Calculated properties

## N3≡Ga• dangling bond near the SiO2/Al0.25Ga0.75N polar-face interfaces, 0.6 Å into the Al0.25Ga0.75N from interface 1, the metal face, (0001), of Al0.25Ga0.75N against SiO2, total charge 0, reaction: among the atoms of Ga• + HF, a step that breaks O-H and forms O-H
RPBE results
remark: one path at one site in one model; a more direct path may be much lower; more than one step, with one saddle converged; not checked against measurements
energy of the transition state relative to the neutral dangling bond alone and HF in the gas: 0.75 eV

## Si4O5N2 on (001)-oriented Si, Si dangling bond (backed by three Si, a centre of the Pb family) near the interface, 0.9 Å into the Si from interface 1, total charge 0, reaction: Si• + HF → Si-F + H
r²SCAN results
remark: one path at one site in one model; a route with other bond changes is lower; the released atom ends up bonded, not free; not checked against measurements
energy of the transition state relative to the neutral dangling bond alone and HF in the gas: 1.13 eV

## N3≡Si• dangling bond near the Si3N4/Al0.25Ga0.75N polar-face interfaces, 1.0 Å into the amorphous Si3N4 from interface 2, the N face, (000-1), of Al0.25Ga0.75N against Si3N4, total charge 0, reaction: Si• + HF → Si-F + H
r²SCAN+rVV10 results
remark: one path at one site in one model; the released atom ends up bonded, not free; a doubtful saddle; no saddle lies above both ends; not checked against measurements
energy of the transition state relative to the neutral dangling bond alone and HF in the gas: -0.74 eV

## interfacial Ge dangling bond (O₂Ge back-bonds) at the Ge(001)/GeO2 interface, structural model 2, 1.1 Å into the amorphous GeO2 from interface 1, total charge 0, reaction: Ge• + HF → Ge-F + H
LC-ωPBE results
remark: one path at one site in one model; a route with other bond changes is lower; an end point may not be fully relaxed; more than one step, with one saddle converged; not checked against measurements
energy of the transition state relative to the neutral dangling bond alone and HF in the gas: 1.90 eV

## trivalent Ge center back-bonded to two Ge atoms and one O atom near the Ge(001)/Al2O3 interface, 0.3 Å into the Ge from interface 2, the lower (001) face of Ge against Al2O3, total charge 0, reaction: Ge• + HF → Ge-F + H
HISS results
remark: one path at one site in one model; the released atom ends up bonded, not free; not checked against measurements
energy of the transition state relative to the neutral dangling bond alone and HF in the gas: 0.15 eV
energy of the final state relative to the neutral dangling bond alone and HF in the gas: -0.07 eV
reaction energy from separated reactants to separated products: 1.64 eV

## threefold-coordinated Si atom (O_3≡Si•) near the interface of SiO2 on Si(001) (model 2), 2.6 Å into the amorphous SiO2 from interface 1, total charge 0, reaction: Si• + HF → Si-F + H
r²SCAN results
remark: one path at one site in one model; the released atom ends up bonded, not free; not checked against measurements
energy of the transition state relative to the neutral dangling bond alone and HF in the gas: 0.49 eV
reaction energy from separated reactants to separated products: -1.11 eV

## dangling bond on an In atom bonded to two As and one O, close to the interface of In-terminated InAs(001) with HfO2, 0.3 Å into the InAs from interface 1, the upper cation-terminated (001) face of InAs against HfO2, total charge 0, reaction: In• + HF → In-F + H
LC-ωPBE results
remark: one path at one site in one model; the released atom ends up bonded, not free; not checked against measurements
energy of the transition state relative to the neutral dangling bond alone and HF in the gas: 0.31 eV
energy of the final state relative to the neutral dangling bond alone and HF in the gas: -0.69 eV
reaction energy from separated reactants to separated products: 0.73 eV